Simulation summary

L21 Ru2VSi was studied in HSEsol (remark: in its own antiferromagnetic order), where its magnetization M equals 0.00 μB/atom. fluorite-type TbO2 (explicit 4f valence electrons) was studied in r²SCAN+U (remark: in its own antiferromagnetic order), where its magnetization M equals 0.00 μB/atom.